First-principles data

When a surface Cu atom (bonded to 9 Cu, and to Br and Sn of the adsorbate; level with the adsorbate-free surface's top heavy atom; one of 2 alike) beside reacted SnBr4 (split into Br2Sn (on Cu) and 2 × Br (on Cu)) on clean (111) surface of copper (coverage 1.14 × 10¹⁴ cm⁻²) is calculated with r²SCAN on r²SCAN+rVV10 geometries (remark: other products may be lower), the Bader charge of Cu (ground state) is 0.05 e, the Bader charge of Cu (with the core hole, counting its charge) is 0.56 e and the range of the initial-state Cu 2p3/2 shifts over the like atoms (highest less lowest) is 0.17 eV.